Task: estimate the r2SCAN+rVV10 result for PdTiTe₂ (No. 156).
Answer: calculated least direct gap 0.79 eV

Q: What does r²SCAN give for Mg2ZnWN4 (Pmn21)?
A: The formation energy is -0.85 eV per atom.

Task: estimate the r2SCAN+rVV10 result for MgSiTe5 (I-4).
Answer: magnetic moment 0.00 μB per atom

Task: estimate the HSE06 result for GaSbSe (No. 156).
Answer: calculated band gap 0.38 eV